With DD-RSH-CAM, we obtain for Na3BN2 (P2_1/c) a calculated DD-RSH-CAM direct–fundamental gap difference E_g,dir − E_g of 0.17 eV.

With DD-RSH-CAM with spin-orbit coupling, we obtain for La3Bi5O8I4Cl4 (Pmm2) a calculated DD-RSH-CAM direct–fundamental gap difference E_g,dir − E_g of 0.15 eV.

Calculations on CsTeO2F (P2_1/c) with DD-RSH-CAM with spin-orbit coupling yield a calculated DD-RSH-CAM direct–fundamental gap difference E_g,dir − E_g of 0.10 eV.

Calculations on ZnSnN2 (zinc tin nitride) (P-4m2) with DD-RSH-CAM with spin-orbit coupling yield a calculated DD-RSH-CAM direct–fundamental gap difference E_g,dir − E_g of 0.00 eV.